Simulation summary

With WC, we obtain for Ni (Im-3m) a density of states within about 0.2 eV of the Fermi level of 1.832 states/eV per atom and a mean Fermi velocity of 2.913 10⁵ m/s.